DFT results

Task: estimate the DD-PBE0 on HSE06 geometries result for a platinum atom occupying a silicon lattice site (Pt_Si) in beta-Si3N4 (charge -3, spin 1/2, about C1 symmetry, nucleus: N with 3 Si at 1.70 to 1.82 Å, 3.02 Å from the atom with the most spin).
Answer: isotropic ¹⁴N hyperfine coupling a 4.41 MHz, axial ¹⁴N hyperfine coupling b (A∥ = a + 2b) 0.61 MHz, quadrupole coupling eQVzz/h of ¹⁴N -2.04 MHz and net spin on the atom (in its Voronoi cell) 0.012 electrons